At the rev-vdW-DF2 level, Ru(CH3NC(CH3)NCH2)(Me-amd)(CO)2 adsorbed on Ru(0001) (Me-amd: N,N'-dimethylacetamidinate) (remark: some starts fell apart, so it may be short-lived) shows a nearest-neighbor distance from adsorbate Ru to surface Ru of 2.77 Å, a shortest C–Ru bond length between adsorbate and surface of 2.01 Å, a shortest N–Ru bond length between adsorbate and surface of 2.12 Å, a r_max(C–N), adsorbate-internal bonds of 1.48 Å, a r_max(Ru–C), adsorbate-internal bonds of 2.17 Å and a longest C-C bond length in the adsorbate of 1.51 Å.